Computed values

Calculations on ordered Sc$_{0.6}$Al$_{0.4}$N in I4/mmm with MACE-MPA-0 (machine-learned potential) yield a K$_{0}$ of 203 GPa.
Calculations on MnFeNi$_{2}$ in Pmmm with PET-OMat-S (machine-learned potential) (remark: not the ground state; doubtful: it relaxed to a cell whose proportions differ from the given one's by over 8%) yield a K$_{0}$ of 130 GPa.
Calculations on ZrSe2 in P21/c with LDA yield a K$_{0}$ of 54 GPa.
With PET-MAD-S 1.6 (machine-learned potential), we obtain for GeMoS4 in Imma a K$_{0}$ of 54 GPa.
With SevenNet-l3i5 (machine-learned potential), we obtain for Ag$_{5}$CuSn$_{2}$ in Pmm2 a K$_{0}$ of 83 GPa.
With MACE-MPA-0 (machine-learned potential), we obtain for ordered Mg$_{0.25}$Hg$_{0.75}$S in Pm a K$_{0}$ of 49 GPa.
Calculations on TaSi$_{4}$C$_{5}$ in R3m with PET-MAD-S 1.6 (machine-learned potential) yield a K$_{0}$ of 206 GPa.
With Stillinger-Weber (force field), we obtain for CdHg$_{2}$S$_{3}$ in C222 a K$_{0}$ of 66 GPa.
With MACE-MPA-0 (machine-learned potential), we obtain for Fe$_{6}$PtPd$_{5}$ in P4/mmm a K$_{0}$ of 173 GPa.
With PBEsol+D3(BJ), we obtain for ordered InSe$_{0.5}$S$_{0.5}$ in R3m a K$_{0}$ of 36 GPa.
Calculations on silver subfluoride (Ag$_{2}$F) with GGA-PBE yield a K$_{0}$ of 80 GPa.
Calculations on fluorite-type CoSi$_{2}$ in Fm$\bar{3}$m with vdW-DF-cx yield a K$_{0}$ of 188 GPa. In experiments on CoSi2 (Fm-3m), the bulk modulus is 158 GPa (298 K, 660 Å film on Si(100), from fitted C11 and C12, Brillouin scattering).